When the Co_i defect in gallium nitride (charge +2, spin 3/2, about C3v symmetry, nucleus: Co with 3 N at 2.04 Å and 6 Ga at 2.32 to 2.58 Å, part of the defect and with the most spin) is calculated with DFT-HSE06 (remark: transition-metal guests' couplings missed their lab check; the orbital term is left out, and may be large), the A_iso(⁵⁹Co) is -133 MHz and the anisotropic ⁵⁹Co hyperfine parameter b (A∥ = a + 2b) is 16.7 MHz.
We ran DFT-HSE06 on the Co_In defect in cubic indium oxide (charge +1, spin 1/2, on the In site with 6 O at a mean 2.18 Å, about S6 symmetry, nucleus: Co with 6 O at 1.94 Å, part of the defect and with the most spin) (remark: transition-metal guests' couplings missed their lab check; the orbital term is left out, and may be large) and found that its A_iso(⁵⁹Co) is -82.7 MHz and its anisotropic ⁵⁹Co hyperfine parameter b (A∥ = a + 2b) is 125 MHz.
When the B_Si–Co_i complex in silicon (charge 0, spin 1, about C3v symmetry, nucleus: Co with 1 B at 2.17 Å and 9 Si at 2.44 to 2.79 Å, part of the defect and with the most spin) is calculated with r2SCAN on HSE06 geometries (remark: transition-metal guests' couplings missed their lab check; the orbital term is left out, and may be large; in a test radical the isotropic part was over 25% off the all-electron value), the A_iso(⁵⁹Co) is -97.8 MHz and the anisotropic ⁵⁹Co hyperfine parameter b (A∥ = a + 2b) is 4.38 MHz.
When the Co_Si defect in 4H-silicon carbide (4H polytype, charge -2, spin 3/2, on the hexagonal site of Si, about C3v symmetry, nucleus: Co with 4 C at 2.02 to 2.03 Å, part of the defect and with the most spin) is calculated with r2SCAN on HSE06 geometries (remark: transition-metal guests' couplings missed their lab check; the orbital term is left out, and may be large; in a test radical the isotropic part was over 25% off the all-electron value), the A_iso(⁵⁹Co) is -60.4 MHz and the anisotropic ⁵⁹Co hyperfine parameter b (A∥ = a + 2b) is -1.72 MHz.
When the Co_i defect in monoclinic hafnium oxide (P21/c) (charge +1, spin 1, about Ci symmetry, nucleus: Co with 4 O at 2.00 to 2.04 Å and 2 Hf at 2.48 Å, part of the defect and with the most spin) is calculated with DFT-HSE06 (remark: transition-metal guests' couplings missed their lab check; the orbital term is left out, and may be large), the A_iso(⁵⁹Co) is -114 MHz and the anisotropic ⁵⁹Co hyperfine parameter b (A∥ = a + 2b) is 44.9 MHz.
We ran DD-PBE0 on HSE06 geometries on Co on Ga's site in InGaZnO4 (P2/m) (Ga and Zn ordered in rows, charge 0, spin 2, about Cs symmetry, nucleus: Co with 5 O at 1.87 to 2.16 Å, part of the defect and with the most spin) (remark: transition-metal guests' couplings missed their lab check; the orbital term is left out, and may be large) and found that its A_iso(⁵⁹Co) is -159 MHz and its anisotropic ⁵⁹Co hyperfine parameter b (A∥ = a + 2b) is 43.9 MHz.